DFT results

A sheet of BiSbSTe2 (space group R3m) (2 layers) was studied in PET-OMat-S+D3(BJ) (machine-learned potential), where its energy of cleavage equals 0.42 J/m2.
An ultrathin sheet of rhombohedral BiSbSe3 (space group R3m, No. 160) (2 monolayers) was studied in PBE+D3(BJ), where its energy of cleavage equals 0.42 J/m2.
Within rVV10, an ultrathin sheet of graphite (carbon) (space group P63/mmc, No. 194) (3 monolayers) is found to have an energy of cleavage of 0.52 J/m2.
Within r2SCAN+D3(BJ), an ultrathin sheet of trigonal MoSSe (space group P-3m1, No. 164) (2 monolayers) is found to have an energy of cleavage of 0.46 J/m2.